DFT results

RuNF2 (space group Pmma) / r2SCAN+rVV10 / mean atomic volume 14.4 Å³ per atom
GdInO2 (space group P-1) / r2SCAN (remark: the magnetic order is undecided) / magnetic moment 0.00 μB per atom
V₂MgCuO₆ (space group C222₁) / r2SCAN+U / volumetric mass density 3.72 g/cm3 / ΔE vs. competing phases 176 meV per atom
Ni₇O₈ (space group Cmmm) / r2SCAN+U / magnetic moment 0.00 μB per atom
AuAgSe₂ (104) (space group P4₂/mmc) / r2SCAN / electron work function 5.14 eV
CuNbO₅C (space group P1) / r2SCAN+rVV10 / magnetic moment 0.00 μB per atom
V3As7 (space group P-3m1) / r2SCAN+rVV10 / magnetic moment 0.00 μB per atom
Al₁₆Fe₄Nb₃Ti (space group P4/mmm) / r2SCAN / volumetric mass density 4.62 g/cm3 / ΔE vs. competing phases 29 meV per atom / cohesive energy E_c 4.54 eV atom⁻¹ / density of states at the Fermi level 0.34 per eV per atom
ZrCa₂O₄ (space group P2₁/c) / r2SCAN / modulus of rigidity (G) 60 GPa / elastic modulus (E) 156 GPa
GaMn₄Ge (0001) (space group P-6m2) / r2SCAN / specific surface energy 1.34 J m⁻²
Th₄NiN₄ (space group I4/mmm) / r2SCAN, quasi-harmonic to first order / average linear CTE at 300 K (r2SCAN) 6.6 ppm/K / r2SCAN average linear TEC in the range 300–1000 K 7.4 ppm/K / average Grüneisen parameter at 300 K (r2SCAN) 1.53 / (∂P/∂T)_V at 300 K (r2SCAN) 3.36 MPa/K / r2SCAN lattice thermal expansion coefficient (1/a)(da/dT) at 300 K 6.4 ppm/K / axial thermal expansivity along b at T = 300 K from r²SCAN 6.4 ppm/K
GaLiGeSiN₄ (110) (space group I-4) / r2SCAN (remark: may be polar) / specific surface energy 2.46 J m⁻²